First-principles data

| Crystal | Symmetry | Method | Result |
|---|---|---|---|
| MgAsSe3 | R-3, no. 148 | r²SCAN+rVV10 | exfoliation energy 16.1 meV/Å²; exfoliation energy 59 meV/atom; layer ionisation energy 6.38 eV; layer electron affinity 4.60 eV; layer thickness between outermost nuclei 3.51 Å |
| Cd(OH)Cl | P63mc, no. 186 | r²SCAN+rVV10 | exfoliation energy 47.4 meV/Å²; exfoliation energy 138 meV/atom; exfoliation energy without relaxing the layer 69.8 meV/Å²; layer step in vacuum level 3.92 eV; layer thickness between outermost nuclei 3.53 Å |
| Ta3Te4Se2 | C2/m, no. 12 | r²SCAN+rVV10 | exfoliation energy 25.1 meV/Å²; exfoliation energy 96 meV/atom; exfoliation energy from a better stacking 25.9 meV/Å²; layer states at Fermi level 0.45 per eV per atom; layer work function 4.97 eV |
| C10H10CoN4O4 | P21/c, no. 14 | r²SCAN+rVV10 | exfoliation energy 20.0 meV/Å²; exfoliation energy 26 meV/atom; layer ionisation energy 3.90 eV; layer electron affinity 2.21 eV |
| BaAu2Bi4 | Cmmm | r²SCAN+rVV10 | exfoliation energy 36.6 meV/Å²; exfoliation energy 115 meV/atom; layer states at Fermi level 0.38 per eV per atom; layer work function 4.52 eV; layer thickness between outermost nuclei 6.47 Å |
| Ba2PdGe | R3m, no. 160 | r²SCAN+rVV10 | exfoliation energy 28.6 meV/Å²; exfoliation energy 125 meV/atom; layer work function 2.54 eV; layer thickness between outermost nuclei 3.96 Å; layer strain when freed 1.8 % |
| NbO2Cl | Pnma, no. 62 | r²SCAN+rVV10 | exfoliation energy 15.4 meV/Å²; exfoliation energy 27 meV/atom; layer ionisation energy 8.53 eV; layer electron affinity 5.71 eV |
| GdIrCl6 | C2, no. 5 | r²SCAN+rVV10 | exfoliation energy 12.4 meV/Å²; exfoliation energy 53 meV/atom; layer ionisation energy 6.91 eV |
| Bi2Ge2Te5 | P-3m1, no. 164 | r²SCAN+rVV10 | exfoliation energy 19.2 meV/Å²; exfoliation energy 34 meV/atom; layer ionisation energy 5.18 eV |
| Cd2GeCl6 | P-31m, no. 162 | r²SCAN+rVV10 | exfoliation energy 11.7 meV/Å²; exfoliation energy 50 meV/atom; exfoliation energy from a better stacking 12.0 meV/Å²; layer ionisation energy 7.26 eV |
| CrSAt | Pmmn, no. 59 | r²SCAN+rVV10 | exfoliation energy 17.6 meV/Å²; exfoliation energy 52 meV/atom; layer ionisation energy 5.35 eV |
| Ni3CoSe8 | C2/m, no. 12 | r²SCAN+rVV10 | exfoliation energy 32.7 meV/Å²; exfoliation energy 118 meV/atom; exfoliation energy without relaxing the layer 40.1 meV/Å²; layer states at Fermi level 0.20 per eV per atom; layer work function 5.48 eV |